Task: estimate the PBEsol result for HfMnCoPt [Pmmm, #47].
Answer: E_VRH 223.2 GPa, ν_VRH 0.307, polycrystalline P-wave velocity 4.657 km/s, v_t (polycrystal) 2.458 km/s and Θ_D (elastic) 336.9 K

Q: What does HSE06+D3(BJ) give for NbS₂H [R3m, #160]?
A: The average electron effective mass is 0.61 m_0.

Q: What does PBEsol give for TiCu3 [Pm-3m] (remark: doubtful)?
A: The elastic stiffness constant C11 is 160.6 GPa.

Task: estimate the LDA result for PbBi₂HfO₆ [R3, #146] (remark: doubtful: it includes the strain energy of another functional's geometry).
Answer: formation energy per atom -2.1 eV per atom

Task: estimate the r2SCAN result for CoPt₂Ni₉ [P4/mmm, #123] (+0.8% uniaxial strain along [100]).
Answer: V/N 12 Å3/atom

Q: What does MS0 give for TiMnPdCd [Pmmm, #47] (-1.5% biaxial strain in the (010) plane) (remark: doubtful)?
A: The near-Fermi-level density of states (DOS, window half-width ≈ 0.2 eV) is 0.707 states/eV per atom, the ⟨v_F⟩ is 3.536 10⁵ m/s, the spin polarization P close to the Fermi level is -16.28 % and the max. atomic spin moment m_s is 3.241 μ_B.

Task: estimate the PBEsol result for Cu₃CS₄ [I4̄2m, #121].
Answer: V/N 15 Å3/atom

Q: What does r2SCAN give for MgNiGaO₄ [Imma, #74] (-0.5% biaxial strain in the (100) plane)?
A: The maximum distance from Mg to its first-shell neighbors is 2.026 Å and the lattice strain perpendicular to the (100) planes is 0.390 %.

Q: What does PBEsol give for Cs2CrOBr5 [I4mm]?
A: The net magnetic moment μ is 0.1 μB/atom.

Task: estimate the vdW-DF3-opt2 result for Ba₂IrRhAs₂F₂ [P4̄m2, #115].
Answer: near-Fermi-level density of states (DOS, window half-width ≈ 0.2 eV) 0.526 states/eV per atom

Task: estimate the BLYP result for Ir₃Au₂ [R3̄m, #166] (remark: doubtful: it includes the strain energy of another functional's geometry).
Answer: formation energy per atom 0.4 eV per atom

Task: estimate the HSE06 result for Co₄ZnGa₃ [P4/mmm, #123].
Answer: formation energy per atom 0.0 eV per atom